Calculated properties

MgSc2Ni [P4/mmm, tetragonal] | DFT-HSE06 | Debye temperature Θ_D from the average sound velocity 391.5 K
TiSSe [P-3m1, trigonal] | rVV10 | E_form -1.3 eV/atom